| crystal | symmetry | case | method | remark | result |
|---|---|---|---|---|---|
| ZnSe (zinc selenide) | - | Inᵢ diffusion, zinc-blende, q=+3 | RPA+ on r2SCAN's orbitals | this method missed its lab check | migration energy for three-dimensional diffusion 1.76 eV |
| rhombohedral ordered Cd₀.₈Zn₀.₂Te | R3m | aluminum-on-zinc substitution (Al_Zn) | HSE06 hybrid DFT | - | E(1+/0) - E_VBM 1.56 eV; E_CBM - E(1+/0) 0.01 eV |
| NdGa2 | P6/mmm | (10-10) surface, ending in half a plane of Nd over Ga | r2SCAN meta-GGA | - | isotropic surface stress f (tensile positive) 0.3 N/m |
| beta-silicon nitride | - | oxygen interstitial adjacent to a silicon vacancy (Oᵢ–V_Si) | HSE06 hybrid DFT | v_Si–O_i(-2) can rearrange into a lower defect; v_Si–O_i can rearrange into a lower defect; v_Si can rearrange into a lower defect; the host may rearrange around O_i(-2) | pair binding energy (energy released on pairing) for Fermi level in the middle of the gap 0.76 eV |
| rhombohedral PtZnF₆ | R3̄ | neutral zinc vacancy (V_Zn), Zn-rich | r2SCAN meta-GGA | - | formation energy without structural relaxation 8.00 eV; change in net magnetisation 2 Bohr magnetons |
| ScNi2Ga | Fm-3m | (100) surface, ending in 2 Ni over ScGa | r2SCAN meta-GGA | - | E_vac − E_F 4.56 eV |
| BiCu3S3 | P212121 | Cr on Cu's site, site 4a at 0.06 0.17 0.6 | r2SCAN with HSE06 band edges | - | E(2+/1+) - E_VBM 0.33 eV; E_CBM - E(2+/1+) 1.38 eV; E(1+/0) - E_VBM 0.99 eV; E_CBM - E(1+/0) 0.72 eV; E(0/1−) - E_VBM 1.45 eV; E_CBM - E(0/1−) 0.26 eV |
| YSc3O6 | Ia-3 | Tm on Y's site, in the growth that favours it most | r2SCAN with HSE06 band edges | - | defect formation enthalpy with the Fermi energy at midgap -0.05 eV |
| hexagonal YF₃ (yttrium fluoride) | P6₃/m | sulfur-on-fluorine substitution (S_F) | HSE06 hybrid DFT | further charges may be stable | E(0/1−) - E_VBM 5.20 eV; E_CBM - E(0/1−) 5.23 eV |
| monoclinic CaAlF₅ (calcium pentafluoroaluminate) | P2₁/c | (104̄) facet, terminated by 2 F over CaAlF, from the bulk band edges | r2SCAN meta-GGA | - | E_vac − E_CBM 0.54 eV |
| cubic zirconium oxysulfide | - | zirconium vacancy (V_Zr) | r2SCAN with HSE06 band edges | - | E(2+/0) - E_VBM 1.53 eV; E_CBM - E(2+/0) 2.01 eV; E(0/3−) - E_VBM 1.59 eV; E_CBM - E(0/3−) 1.95 eV; E(3−/4−) - E_VBM 1.73 eV; E_CBM - E(3−/4−) 1.81 eV |
| ScRhSi2 | Pnma | (101) surface, ending in Sc over Si | r2SCAN meta-GGA | - | isotropic surface stress f (tensile positive) 2.6 N/m |